DFT results

| Crystal | Case | Theory | Remark | Isotropic part of the ¹¹⁵In hyperfine interaction [MHz] | Anisotropic ¹¹⁵In hyperfine interaction constant b (A∥ = a + 2b) [MHz] |
|---|---|---|---|---|---|
| bixbyite In2O3 | defect pair of fluorine at the oxygen position and zinc at the indium position, charge +1, spin 1/2, on the In site with 6 O at a mean 2.19 Å, about C1 symmetry, nucleus: In with 6 O at 2.12 to 2.38 Å, 2.38 Å from the atom with the most spin | DD-PBE0 on HSE06 geometries | the isotropic part lacks core polarization | -157 | 2.00 |
| InP | defect pair of silicon at the indium position and a hydrogen interstitial defect, charge +1, spin 1/2, about C3v symmetry, nucleus: In with 4 P at 2.54 to 2.55 Å, 2.55 Å from the atom with the most spin, mean of 3 alike | HSE06 | this charge is never the stable one; the isotropic part lacks core polarization | -43.1 | -1.55 |